Simulation summary

Within RPBE on r2SCAN geometries, Ge diffusion by exchange with a vacancy in tantalum nitride TaN (P6̄2m, #189) (substituting for Ta, as a complex with a vacant Ta site) (remark: the same calculation in r2SCAN missed its lab check; may not be converged with the cell's size; a structure wasn't relaxed in its final electronic state) is found to have an activation energy of diffusion at a fixed vacancy concentration of 4.01 eV.
The reaction Al-O + HF → Al-F + H-O of one molecule with one Al-O bond in amorphous LaAlO3 (at one 1.77 Å bond picked as typical, with the attacked Al bonded to 4 O, and the leaving O to 1 Al and 3 La at angles of 98°, 101° and 139° to the bond, in the product) was studied in r2SCAN+rVV10 (remark: a learned potential made the glass; other bonds change too; the molecule falls apart with no barrier; the attacked bond doesn't fully break), where its QTAIM charge of the attacked Al center equals 2.49 e, its Bader charge on the leaving O atom equals -1.44 e, its Bader charge of the fluorine from the molecule equals -0.87 e and its Bader effective charge of the H atom that undergoes transfer equals 0.60 e.
The (W_Hf + Si_Hf) complex in monoclinic HfO₂ (total magnetic moment 1 μB for q = +3 and 0 μB for q = +2) was studied in HSE (remark: the same atoms are lower as another defect; the host also self-traps holes; such energies were too low in their lab check), where its optical ionization energy (vertical) for hole detrapping from charge +3 equals 1.73 eV.
Within r2SCAN with HSE06 band edges, a Sc_Al center in Al₇BN₈ (Cm, #8) (ordered compound, not a random alloy, Wyckoff site 4b, 4 × N at d_avg = 1.90 Å) (remark: a charge may not be stable; the carriers may be the host's own; a further charge may be stable) is found to have a lower end of the stable charge-state range of -2 e.